Computed values

HSE06 gives Al2Cu3Ag (P3m1) (remark: doubtful: it includes the strain energy of another functional's geometry) an energy of formation of -0.03 eV per atom.
SevenNet-0 (machine-learned potential) gives Ga6Pt2Ni2La (Amm2) an energy of formation of -0.66 eV per atom.